NiNbO4 in I41md, neutral Nb-site vacancy, 36-atom cell, μ_i = μ_i(pure element) | r2SCAN+rVV10 | formation energy E_f: 15.62 eV
CdZn3S3Te in R3m, neutral Cd-on-Zn antisite, 32-atom cell, from the pure elements | HSE06 hybrid DFT | formation energy E_f: 0.29 eV
MgZn6Se5Te2 in R3m, neutral Se-site vacancy (site 3 of 5), 42-atom cell, μ_i = μ_i(pure element) | GGA-PBEsol | formation energy E_f: 3.63 eV
InAlPSb in P3m1, neutral interstitial Al, 36-atom cell, μ_i = μ_i(pure element) | PET-OMat-S (machine-learned potential) | formation energy E_f: 1.27 eV
Nb4GaC2 in R-3m, neutral Ga-on-C antisite defect, 28-atom cell, μ_i = μ_i(pure element) | MACE-MPA-0 (machine-learned potential) | formation energy E_f: 4.01 eV
Zr3Ti3Au2 in Pmm2, neutral Zr-on-Au antisite defect (site 1 of 2), 32-atom cell, μ_i = μ_i(pure element) | GGA-PBEsol | formation energy E_f: 2.31 eV
Ti3TaWC5 in R3m, neutral C-site vacancy (site 4 of 5), 40-atom cell, μ_i = μ_i(pure element) | r2SCAN+rVV10+SOC (remark: doubtful: it includes the strain energy of another functional's geometry) | formation energy E_f: 0.19 eV
Lu2Te3 in R-3, neutral Cu in an interstitial position, 30-site supercell, μ_Te at the Te-rich limit | HSE06 hybrid DFT (remark: doubtful: it includes the strain energy of another functional's geometry) | formation energy E_f: 1.14 eV
Ba2LaTi2O7 in I4/mmm, neutral O vacancy (site 2 of 3), 24-atom cell, from the pure elements | r2SCAN meta-GGA | formation energy E_f: 6.45 eV
K6MnTe4 in P63mc, neutral Te-site vacancy (7-fold site), 44-atom cell, μ_i = μ_i(pure element) | HSE06 hybrid DFT (remark: doubtful: it includes the strain energy of another functional's geometry) | formation energy E_f: 4.15 eV
MnPt12In3 in P4/mmm, neutral Mn-on-In antisite defect (site 2 of 2), 32-atom cell, μ_i = μ_i(pure element) | SOGGA (remark: doubtful: it includes the strain energy of another functional's geometry) | formation energy E_f: 0.52 eV
Mo6PtAl in P-4m2, neutral Mo-on-Al antisite defect, 32-atom cell, μ_i = μ_i(pure element) | HSE06 hybrid DFT (remark: doubtful: it includes the strain energy of another functional's geometry) | formation energy E_f: 1.36 eV
CaPdZn11 in P-1, neutral Zn-site vacancy (site 4 of 7), 26-atom cell, μ_i = μ_i(pure element) | GGA-PBEsol | formation energy E_f: 0.87 eV
BeZn3S2Se2 in Cmm2, neutral Zn vacancy (site 2 of 2), 32-atom cell, from the pure elements | GGA-PBEsol | formation energy E_f: 3.49 eV
Pb3Cd3S5Se in P1, neutral S-on-Pb antisite (site 1 of 3), 24-atom cell, from the pure elements | GGA-PBEsol | formation energy E_f: 2.06 eV
Hf3BSe3 in P21/m, neutral B-site vacancy, 28-atom cell, μ_i = μ_i(pure element) | MACE-MPA-0 (machine-learned potential) | formation energy E_f: 2.44 eV
GaAlBi2 in R3m, neutral Ga-site vacancy, 28-atom cell, μ_i = μ_i(pure element) | DFT-LDA (remark: doubtful: it includes the strain energy of another functional's geometry) | formation energy E_f: 1.51 eV
Sb2SeTe2 in P-1, neutral Se-on-Te antisite defect (site 3 of 3), 30-atom cell, μ_i = μ_i(pure element) | HSE06+D3(BJ) (remark: doubtful: it includes the strain energy of another functional's geometry) | formation energy E_f: -0.15 eV
Bi in P63/mmc, neutral vacancy, 32-atom cell, μ_i = μ_i(pure element) | r2SCAN meta-GGA | formation energy E_f: 1.40 eV; vs lab value: Bi (rhombohedral, R-3m): vacancy formation energy = 0.35 eV
Y2InAlN4 in Pm, neutral In-site vacancy, 32-atom cell, μ_i = μ_i(pure element) | mBEEF (remark: doubtful: it includes the strain energy of another functional's geometry) | formation energy E_f: 4.87 eV
Hf3TiC2N2 in C2/m, neutral Hf-site vacancy (site 4 of 4), 48-atom cell, μ_i = μ_i(pure element) | r2SCAN meta-GGA | formation energy E_f: 1.85 eV
Sc5In3N8 in Cmmm, neutral N-site vacancy (next to 1 In and 5 Sc), 32-atom cell, μ_i = μ_i(pure element) | PET-MAD-S 1.6+D3(BJ) (machine-learned potential) | formation energy E_f: 3.69 eV
ScTi2PtN in I4/mcm, neutral Sc-site vacancy, 30-atom cell, μ_i = μ_i(pure element) | PET-OMAD-S (machine-learned potential) | formation energy E_f: 3.92 eV
LaNi4Cu in P-6m2, neutral La vacancy, 36-atom cell, from the pure elements | PET-OMat-S (machine-learned potential) | formation energy E_f: 4.21 eV
AgInS2 in R3m, neutral In-site vacancy, 28-atom cell, μ_i = μ_i(pure element) | DFT-LDA (remark: doubtful: it includes the strain energy of another functional's geometry) | formation energy E_f: 3.68 eV
HgZn4S3Te2 in Cm, neutral S-site vacancy (site 2 of 3), 30-atom cell, μ_i = μ_i(pure element) | GGA-PBEsol | formation energy E_f: 3.45 eV
Zr5Ti5Ge6 in Amm2, neutral Ge-on-Ti antisite (8-fold site), 32-atom cell, from the pure elements | DFT-LDA (remark: doubtful: it includes the strain energy of another functional's geometry) | formation energy E_f: 1.92 eV
Sr2In2Al in C2/m, neutral interstitial Al, 30-atom cell, μ_i = μ_i(pure element) | HSE06 hybrid DFT (remark: doubtful: it includes the strain energy of another functional's geometry) | formation energy E_f: 0.96 eV
Ta2Nb3C4 in C2/m, neutral Ta-on-Nb antisite defect (6-fold site), 27-atom cell, μ_i = μ_i(pure element) | GGA-PBEsol | formation energy E_f: -0.06 eV
Fe2RhAu in P4/mmm, neutral Au-site vacancy, 32-atom cell, μ_i = μ_i(pure element) | HSE06 hybrid DFT (remark: doubtful: it includes the strain energy of another functional's geometry) | formation energy E_f: 1.62 eV
Zr2N2O in I4/mmm, neutral N-site vacancy, 25-atom cell, μ_i = μ_i(pure element) | DFT-LDA (remark: doubtful: it includes the strain energy of another functional's geometry) | formation energy E_f: 4.28 eV
TaIrRhZn in I-4m2, neutral Ta-on-Zn antisite defect, 32-atom cell, μ_i = μ_i(pure element) | BEEF-vdW (remark: doubtful: it includes the strain energy of another functional's geometry) | formation energy E_f: 1.00 eV